Task: estimate the DFT (PBEsol) result for orthorhombic MnPd2 (Immm, No. 71) (remark: not the ground state).
Answer: density of states within about 0.2 eV of the Fermi level 0.817 states/eV per atom, mean Fermi velocity 3.844 10⁵ m/s, spin polarisation near the Fermi level 7.72 %, shear modulus (Hill average) 46.07 GPa, Young's modulus (Hill average) 125.8 GPa and largest spin moment on one atom 3.857 μB
Measurements on MnPd2 (orthorhombic, Pnma) find an ordered moment of 4 μB (powder, for Mn, sample with 32 at% Mn, neutron diffraction).

Q: What does HSE12s give for tetragonal Hf3Pd (P4/mmm, No. 123)?
A: The density of states within about 0.2 eV of the Fermi level is 0.922 states/eV per atom, the mean Fermi velocity is 3.139 10⁵ m/s, the shear modulus (Hill average) is 46.77 GPa, the Young's modulus (Hill average) is 124.3 GPa, the elastic constant C11 is 203.5 GPa and the elastic constant C12 is 61.94 GPa.

Task: estimate the TM result for tetragonal Zr5TiSn2 (I4/mmm, No. 139) (+4.5% [001]/[110] shear strain).
Answer: density of states within about 0.2 eV of the Fermi level 1.239 states/eV per atom, energy relative to the unstrained cell 10.79 meV/atom and shear stress 3.669 GPa

Task: estimate the hybrid DFT (HSE06) result for tetragonal Mo2Si (I4/mcm, No. 140).
Answer: density of states within about 0.2 eV of the Fermi level 0.558 states/eV per atom

Q: What does DFT (PBEsol) give for tetragonal TaMo5Rh2 (P-4m2, No. 115) (lattice parameters set to TaV5Rh2 values)?
A: The density of states within about 0.2 eV of the Fermi level is 1.097 states/eV per atom.

Q: What does LDA (VWN) give for tetragonal Mg6AuZn (I4/mmm, No. 139)?
A: The density of states within about 0.2 eV of the Fermi level is 0.376 states/eV per atom.

Q: What does DFT (LDA) give for Ni2In-type MnPtGa?
A: The density of states within about 0.2 eV of the Fermi level is 0.692 states/eV per atom, the spin polarisation near the Fermi level is -35.02 % and the largest spin moment on one atom is 3.437 μB.

Q: What does BEEF-vdW give for tetragonal Ti3Pt4 (I4/mmm, No. 139) (uniaxially strained by +1.6% along [100], zero transverse strain)?
A: The density of states within about 0.2 eV of the Fermi level is 0.859 states/eV per atom, the energy relative to the unstrained cell is 2.193 meV/atom and the uniaxial stress, positive in tension is 3.060 GPa.

Task: estimate the DFT (PBEsol) result for triclinic TaN2F4 (P-1, No. 2) (lattice parameters set to VN2F4 values).
Answer: density of states within about 0.2 eV of the Fermi level 0.066 states/eV per atom

Q: What does DFT (r2SCAN) give for L1₂-ordered Pt3Ag (uniaxial strain ∥ [001]: +1.6%)?
A: The density of states within about 0.2 eV of the Fermi level is 0.883 states/eV per atom, the mean Fermi velocity is 4.354 10⁵ m/s, the energy relative to the unstrained cell is 1.429 meV/atom and the uniaxial stress, positive in tension is 1.816 GPa.

Q: What does PBEsol+SOC give for cubic TaRuFeZn (F-43m, No. 216)?
A: The density of states within about 0.2 eV of the Fermi level is 0.979 states/eV per atom, the largest spin moment on one atom is 0.750 μB and the largest orbital moment on one atom, in size is 0.048 μB.

Q: What does hybrid DFT (HSE06) give for tetragonal La3Al (I4/mmm, No. 139)?
A: The density of states within about 0.2 eV of the Fermi level is 1.101 states/eV per atom and the mean Fermi velocity is 4.240 10⁵ m/s.

Task: estimate the mBEEF result for tetragonal Mg2YSi2 (P4/mmm, No. 123) (+1.6% biaxial strain parallel to (001)).
Answer: density of states within about 0.2 eV of the Fermi level 0.289 states/eV per atom, energy relative to the unstrained cell 5.209 meV/atom and mean in-plane stress, positive in tension 2.667 GPa

Task: estimate the hybrid DFT (HSE06) result for tetragonal AgBi2AsS2 (I-4m2, No. 119) (at 1 gigapascals).
Answer: density of states within about 0.2 eV of the Fermi level 0.184 states/eV per atom

Q: What does WC give for tetragonal SrCd2Sn2 (I4/mmm, No. 139)?
A: The density of states within about 0.2 eV of the Fermi level is 0.433 states/eV per atom.

Q: What does DFT (PBEsol) give for tetragonal Zr2AgIn (P4/mmm, No. 123)?
A: The density of states within about 0.2 eV of the Fermi level is 0.775 states/eV per atom, the mean Fermi velocity is 3.686 10⁵ m/s, the shear modulus (Hill average) is 46.49 GPa, the Young's modulus (Hill average) is 122.4 GPa, the elastic constant C11 is 149.7 GPa and the elastic constant C12 is 80.98 GPa.

Q: What does DFT (PBEsol) give for NbMo (Fd-3m)?
A: The density of states within about 0.2 eV of the Fermi level is 0.633 states/eV per atom, the mean Fermi velocity is 7.855 10⁵ m/s, the shear modulus (Hill average) is 87.42 GPa, the Young's modulus (Hill average) is 233.2 GPa, the elastic constant C11 is 406.4 GPa and the elastic constant C12 is 147.0 GPa.

Task: estimate the r2SCAN+SOC result for trigonal Ta2WSiC4 (P3m1, No. 156).
Answer: density of states within about 0.2 eV of the Fermi level 0.460 states/eV per atom

Q: What does AM05 give for tetragonal Ag2Cu (I4/mcm, No. 140)?
A: The density of states within about 0.2 eV of the Fermi level is 0.314 states/eV per atom.

Q: What does AM05 give for tetragonal TiGaAl2 (I4/mmm, No. 139) (lattice parameters set to ZrGaAl2 values)?
A: The density of states within about 0.2 eV of the Fermi level is 0.421 states/eV per atom and the mean Fermi velocity is 5.044 10⁵ m/s.

Q: What does DFT (PBEsol) give for tetragonal VTaNb (I4mm, No. 107)?
A: The density of states within about 0.2 eV of the Fermi level is 1.495 states/eV per atom, the mean Fermi velocity is 4.024 10⁵ m/s, the shear modulus (Hill average) is 40.43 GPa, the Young's modulus (Hill average) is 113.4 GPa, the elastic constant C11 is 282.7 GPa and the elastic constant C12 is 140.8 GPa.

Task: estimate the DFT (PBEsol) result for trigonal LaScNi2Sn2 (P-3m1, No. 164) (at 1 gigapascals).
Answer: density of states within about 0.2 eV of the Fermi level 0.484 states/eV per atom

Task: estimate the DFT (r2SCAN) result for Ti4BN3 (Pm-3m) (on the lattice of Hf4BN3).
Answer: density of states within about 0.2 eV of the Fermi level 0.437 states/eV per atom

Task: estimate the DFT (PBEsol) result for rhombohedral CaLa2Ir (R3m, No. 160) (at 4 gigapascals).
Answer: density of states within about 0.2 eV of the Fermi level 1.140 states/eV per atom and mean Fermi velocity 2.652 10⁵ m/s

Task: estimate the mBEEF result for trigonal Mo2SnS6 (P-3m1, No. 164) (lattice parameters set to Hf2SnS6 values).
Answer: density of states within about 0.2 eV of the Fermi level 0.621 states/eV per atom, spin polarisation near the Fermi level 15.69 % and largest spin moment on one atom 0.423 μB

Q: What does PBEsol+SOC give for monoclinic FeNi2Te4 (C2/m, No. 12) (+3% (001) biaxial strain, out-of-plane dimension fixed)?
A: The density of states within about 0.2 eV of the Fermi level is 0.937 states/eV per atom, the largest spin moment on one atom is 2.097 μB and the largest orbital moment on one atom, in size is 0.151 μB.

Task: estimate the DFT (r2SCAN) result for tetragonal Pd5GaSe (P4/mmm, No. 123).
Answer: density of states within about 0.2 eV of the Fermi level 0.492 states/eV per atom

Q: What does hybrid DFT (HSE06) give for tetragonal Rh5Ru (P4/mmm, No. 123)?
A: The density of states within about 0.2 eV of the Fermi level is 0.835 states/eV per atom.

Q: What does TM give for orthorhombic WTi3C4 (Amm2, No. 38)?
A: The density of states within about 0.2 eV of the Fermi level is 0.419 states/eV per atom.

Task: estimate the TPSS result for monoclinic AgMnO2 (C2/m, No. 12) (+2% biaxial strain parallel to (100)) (remark: not the ground state).
Answer: density of states within about 0.2 eV of the Fermi level 0.088 states/eV per atom, spin polarisation near the Fermi level 84.87 % and largest spin moment on one atom 3.623 μB

Q: What does hybrid DFT (HSE06) give for Y4O (Pm-3m) (on the lattice of La4O) (remark: doubtful)?
A: The density of states within about 0.2 eV of the Fermi level is 1.306 states/eV per atom.

Q: What does BLYP give for β1-Cu3Al (uniaxial strain ∥ [111]: -1.5%)?
A: The density of states within about 0.2 eV of the Fermi level is 0.269 states/eV per atom, the mean Fermi velocity is 12.02 10⁵ m/s, the energy relative to the unstrained cell is 1.954 meV/atom and the uniaxial stress, positive in tension is -3.592 GPa.